Simulation summary

We ran r²SCAN on P substituting for S in HgZnC4N4S4 (P1) (1 in 8) and found that its substitution energy is 1.5 eV.

We ran PBEsol on orthorhombic NiIr2La2 (Immm, orthorhombic) and found that its D(E) averaged from about 0.2 eV below to about 0.2 eV above E_F is 0.509 states/eV per atom, its G_H is 26.32 GPa, its VRH Young's modulus is 73.76 GPa, its Poisson's ratio ν_H in the Hill approximation is 0.401, its longitudinal wave speed c_L in a polycrystal is 3.682 km/s and its aggregate shear-wave velocity V_S is 1.496 km/s.